Simulation summary

TiNiGe half-Heusler, (3 3 1) face, without spin polarization
functional: r²SCAN+rVV10
remark: may be polar
surface formation energy: 2.6 J/m^2

orthorhombic Zn3BeS4 [Pmn2_1, no. 31], (2 1 0) face
functional: r²SCAN+rVV10
surface formation energy: 0.7 J/m^2

hexagonal AgCuGa2O4 [P-6m2, no. 187], (10-10) face
functional: r²SCAN
surface formation energy: 0.9 J/m^2

Ti4WC4N [P63/mmc], (0001) surface
functional: r²SCAN
surface formation energy: 3.4 J/m^2

rhombohedral ScAl7O12 [R3, no. 146], (10-14) face
functional: r²SCAN
surface formation energy: 1.8 J/m^2

ScMo3 [Fm-3m], (111) surface
functional: r²SCAN
surface formation energy: 2.3 J/m^2

tetragonal Ta3Re4Al [I4/mmm, no. 139], (1 0 4) face
functional: r²SCAN
surface formation energy: 3.4 J/m^2

trigonal Na2SeS [P-3m1, no. 164], (10-10) face
functional: r²SCAN+rVV10
surface formation energy: 0.4 J/m^2

GdAl2 [Fd-3m], (210) surface
functional: r²SCAN
surface formation energy: 1.4 J/m^2

hexagonal FeGa [P6/mmm, no. 191], (0001) face
functional: r²SCAN
surface formation energy: 1.8 J/m^2

La15AgO24 [I4/m], (111) surface
functional: r²SCAN
surface formation energy: 0.8 J/m^2

NbVCo2Si2 [P-4m2], (110) surface, no spin
functional: r²SCAN
surface formation energy: 3.0 J/m^2